tetragonal cesium tetrachlorozincate (Cs2ZnCl4) (space group I4/mmm, tetragonal) was studied in DFT-PBEsol, where its electron effective mass equals 0.53 electron masses.